Calculated properties

Na3OCl [Pm-3m], (111) plane strained biaxially by +2%, remaining dimensions unchanged
functional: GGA-PBEsol
ε(0): 21.0

Na6Se2O8FCl [Fm-3m]
functional: SevenNet-l3i5 (machine-learned potential)
wavenumber of the lowest-lying optical phonon at the Brillouin zone centre (negative if imaginary): 54.81 cm-1

Li6SnWS8 [P-42m]
functional: r²SCAN
V/N: 27.4 Å³ per atom

Ti2SiGe [Pmmm], at 15 GPa
functional: GGA-PBE
V/N: 13.9 Å³ per atom

Ge2Sb2SeTe4 [Cm]
functional: MACE-MPA-0 (machine-learned potential)
V/N: 31.4 Å³ per atom

cubic Ti2C, (001) biaxial strain, ε = +3%
functional: MS2
DOS near E_F (about ±0.4 eV): 0.552 states/eV per atom

Al4TeSeS2, sheet
functional: GGA-PBEsol
remark: doubtful
E_vac − E_VBM: 5.28 eV

α-Mg, (0001) biaxial strain, ε = -2%
functional: PW91
remark: doubtful
strain energy: 4.873 meV atom⁻¹

In2GaSb3 [I-4m2], (001) biaxial strain, ε = +1%
functional: GGA-PBE
lattice strain Δd/d_0 of the (001) planes: -1.023 %

Ge2CO6 [C222]
functional: r²SCAN+D3(BJ)-ATM
ΔE_f: -1.36 eV per atom

AlInGa2Sb4 [P-4m2], -1.5% biaxial strain in the (100) plane
functional: GGA-PBE
computed bandgap: 0.00 eV

RePtSb [F-43m]
functional: AM05
DOS near E_F (about ±0.2 eV): 1.544 states/eV per atom
Fermi velocity averaged over the Fermi surface: 2.607 10⁵ m/s
spin polarisation near the Fermi level: -9.14 %
maximum spin magnetic moment on a single atom: 0.898 μB

LaSn2Ge2 [P-3m1]
functional: GGA-PBE
V/N: 27.8 Å³ per atom

hexagonal WN [P-6m2], (0001) biaxial strain, ε = +1%
functional: CHGNet 0.3.0 (machine-learned potential)
remark: without LO-TO splitting
highest phonon wavenumber at q = 0 (without LO–TO splitting): 304 cm-1

FeSi-type RuSi [P213], at 1.5 GPa
functional: PET-OMat-S (machine-learned potential)
V/N: 13.2 Å³ per atom

CsVMo2O8 [P-3m1], at 2 GPa
functional: r²SCAN
maximum spin magnetic moment on a single atom: 1.573 μB